Simulation summary

According to PBE, LiNa5S6 (space group Amm2) (+2.4% biaxial (010) strain at constant perpendicular cell length) has a hole mass (harmonic mean over directions) of 0.997 m_e.
According to GLLB-SC, AlGa2N3 (space group P3m1) (pressurized to 16 GPa) has a hole mass (harmonic mean over directions) of 0.758 m_e.
At the LDA level, AlBN2 (space group P-6m2) (remark: doubtful) shows a hole mass (harmonic mean over directions) of 1.805 m_e.
At the PBE level, NaTaSO2 (space group P4/mmm) (remark: doubtful) shows a hole mass (harmonic mean over directions) of 0.502 m_e.
According to PBE+D3(BJ), MgAg2GeS4 (space group I-4) has a hole mass (harmonic mean over directions) of 0.610 m_e.
According to PBEsol, TiHfAl4O10 (space group Amm2) (ε_biax = +2.4% in the (001) plane) has a hole mass (harmonic mean over directions) of 1.134 m_e, an energy relative to the unstrained cell of 13.01 meV/atom and a mean in-plane stress, positive in tension of 8.253 GPa.
At the r²SCAN level, Nb2AlScO8 (space group C222) (ε_biax = +1.2% in the (010) plane) (remark: doubtful) shows a hole mass (harmonic mean over directions) of 2.986 m_e.
At the LDA level, Ni3Cs2P2I2 (space group Fmm2) (pressurized to 2 GPa) shows a hole mass (harmonic mean over directions) of 2.771 m_e.
According to PBEsol, Ce3ZrO8 (space group C2/m) (+0.75% biaxial strain in the (100) plane) (remark: doubtful) has a hole mass (harmonic mean over directions) of 1.739 m_e.
At the rev-vdW-DF2 level, anti-K2NiF4-type Ca4P2O shows a hole mass (harmonic mean over directions) of 0.508 m_e.
According to MS2, Mo2W2S7Se (space group Pm) (ε_biax = -2.4% in the (001) plane) has a hole mass (harmonic mean over directions) of 0.901 m_e.
At the TPSS level, PbCdSe2 (space group R-3m) shows a hole mass (harmonic mean over directions) of 0.463 m_e.
At the PBE+D4 level, 3C-SiC (space group F-43m) shows a hole mass (harmonic mean over directions) of 0.504 m_e. Experimentally, it has a hole mass of 0.45 m_e (3C).
According to r²SCAN+rVV10, AlScLa2O6 (space group C2/m) (keeping the La2LuAlO6 lattice) has a hole mass (harmonic mean over directions) of 1.439 m_e.
According to GFN1-xTB (tight binding), HfTi3O8 (space group Cmmm) (+2% uniaxial strain along [100], other dimensions held) has a hole mass (harmonic mean over directions) of 0.827 m_e, an energy relative to the unstrained cell of 3.141 meV/atom and a uniaxial stress, positive in tension of 5.110 GPa.
At the LDA level, TaScO4 (space group Pnc2) shows a hole mass (harmonic mean over directions) of 2.442 m_e.
According to RPBE, HfMg2GeO6 (space group R3) (remark: doubtful) has a hole mass (harmonic mean over directions) of 5.059 m_e.
According to LDA, demicheleite-(Br) (BiSBr) (uniaxial ε_[010] = +2.25%, ε_⊥ = 0) has a hole mass (harmonic mean over directions) of 0.661 m_e, an energy relative to the unstrained cell of 2.813 meV/atom and a uniaxial stress, positive in tension of 1.521 GPa.
According to r²SCAN+D3(BJ), In8TeS3Se4 (space group P3m1) has a hole mass (harmonic mean over directions) of 0.333 m_e.
At the PBEsol level, an atomically thin sheet of CaH2O2 shows a hole mass (harmonic mean over directions) of 1.268 m_e.
According to PBE, HfZr3O8 (space group Pmm2) (+4.5% shear strain between [100] and [010]) (remark: doubtful) has a hole mass (harmonic mean over directions) of 1.237 m_e.
At the TPSS level, Ga4Cl7 (space group R-3m) (pressurized to 4 GPa) shows a hole mass (harmonic mean over directions) of 1.994 m_e.
According to LDA, AlGa2InAs4 (space group Cm) (+1.5% [001] uniaxial strain) has a hole mass (harmonic mean over directions) of 0.074 m_e, an energy relative to the unstrained cell of 1.642 meV/atom and a uniaxial stress, positive in tension of 1.540 GPa.
At the PBEsol+D3(BJ) level, ordered In0.8Al0.2P (space group Cm) (uniaxial ε_[010] = -2.25%, ε_⊥ = 0) shows a hole mass (harmonic mean over directions) of 0.203 m_e.